α-Al2O3 in R-3c, H-Hf pair (H(i)–Hf(Al)), charge -1, C1 but nearly C3 symmetry, local vibrational mode: the highest of 3, mainly a stretch of Hf-H / PBEsol at r2SCAN's lattice / harmonic vibrational frequency 2330 cm-1
hafnon (HfSiO4), H-H pair (H(i)–H(i)), charge -2, atom: O with 1 Si at 1.73 Å and 2 Hf at 2.08 to 2.10 Å, 2.1 Å from the defect / PBEsol ΔSCF on r2SCAN geometries (remark: such values missed their lab check) / O 1s core-level shift relative to the perfect crystal -1.61 eV
Al/Nb co-substituted Pca2₁ HfO2 (Al on 6.25% of cation sites, Nb on 6.25% of cation sites), zero stress, one Hf28Al2Nb2O64 special quasirandom structure (SQS) / DFT-LDA (remark: not checked against measurements) / K_VRH 222 GPa / polycrystalline shear modulus in the Hill approximation 112 GPa
the gas-phase dissociation AgCl(CO) → AgCl + CO / B2GP-PLYP-D3(BJ)//ωB97X-D3(BJ) (remark: not checked against measurements) / bond dissociation energy D_0 1.17 eV
clean InP(110), etch step *In + *PH2 + HCl(g) → *In-Cl + PH3(g) (HCl turning PH2 into PH3; once the site has reacted with 2 HCl), lateral cell area of 1.47 nm² / r2SCAN+rVV10 (remark: not checked against measurements; a higher saddle may lie on the way; the barrier may be largely the molecule's release from another site; the reference surface relaxed to a lower form) / activation energy from the adsorbed state 0.67 eV / transition-state energy relative to the separated reactants -0.09 eV / E_a,rev (from the adsorbed products) 0.31 eV
zinc selenide ZnSe in F-43m, coherent (111) twin boundary, rotational twin, in-plane biaxial tension, ε = +2% / HSE06 on r2SCAN geometries (remark: not checked against measurements) / planar fault energy 8.1 mJ/m²
amorphous Ga-Zn oxide (Ga:Zn = 2:1), O atom (bonded to 2 Ga and 1 Zn; 2.58 Å from the defect) at an O vacancy holding one H (charge -1; as H on metal; the missing O was bonded to 3 Ga; nearest metals Ga at 1.4 Å, Ga at 1.6 Å, Ga at 2.2 Å, Ga at 3.4 Å and Zn at 3.4 Å) / HSE06 on r2SCAN geometries (remark: such values missed their lab check; a learned potential made the glass; metals trap two of the electrons, and in HSE06 such forms are almost never as stable as charge +1) / electric quadrupole coupling constant C_Q of the O-17 nucleus 6.03 MHz
amorphous In2O3, In atom (bonded to 6 O at 2.06 to 2.61 Å), defect-free, quenched sample 4 / r2SCAN meta-GGA (remark: such values missed their lab check, which had only other elements; a learned potential made the glass) / QCC C_Q for In-115 187 MHz / EFG asymmetry parameter η 0.71